Calculated properties

When Ba substituting for La (8-fold site) in La4CuO7 (C2/m) (1 in 12) is calculated with r2SCAN+SOC (remark: doubtful: it includes the strain energy of another functional's geometry), the substitutional energy is 3.4 eV.